Simulation summary

At the r²SCAN level, TbCuAs2 (P4/nmm) (+1.5% (001) biaxial strain, out-of-plane dimension fixed) shows a net moment of 1.5 μB/atom.
At the MACE-MPA-0 (machine-learned potential) level, PbSnZn2Te4 (C2/m) (remark: doubtful: it relaxed to a cell whose proportions differ from the given one's by over 8%) shows a lowest optical phonon at the zone centre (negative if imaginary) of -26.99 cm⁻¹.
At the vdW-DF-C09 level, Ti5In (Cmmm) shows a density of states within about 0.2 eV of the Fermi level of 1.329 states/eV per atom.
According to rVV10, C12H16NiO2S8 (P-1) (2 GPa) has a calculated band gap of 0.5 eV.